Computed values

According to r²SCAN ΔSCF on r²SCAN+rVV10 geometries, a surface Zr atom (bonded to 6 O, and to F of the adsorbate; 1.3 Å below the adsorbate-free surface's top heavy atom; one of 2 alike) beside intact adsorbed BF3 on bare (-111) surface of monoclinic ZrO2 (at a coverage of 0.75/nm²) (remark: its lab check passed, but had no case like this; less sure for a transition metal in a compound) has a zirconium 3d5/2 core-electron binding energy shift (ΔCEBE) from the same level in the substrate of 0.20 eV, an initial-state component of the Zr 3d5/2 binding energy shift with respect to the substrate line of 0.09 eV and a Zr 3d5/2 XPS shift due to final-state effects, measured from the substrate's own peak of 0.11 eV.